Computed values

PBEsol ΔSCF on r²SCAN+rVV10 geometries run on Mo(110), with half a layer of O in threefold hollows (2×1), surface Mo atom (bonded to O and 10 Mo, and to N of the adsorbate; 1.1 Å below the adsorbate-free surface's top heavy atom) beside reacted SiH3(NMe2) (split into C2H8NSi (on Mo and O) and H (on Mo)), coverage 0.89 per nm² (remark: its lab check passed, but had no case like this; other products may be lower) finished: BE(Mo 3d5/2) relative to the Fermi edge with single-line experimental calibration = 227.88 eV, Mo 3d5/2 core-level shift with respect to the substrate line = -0.02 eV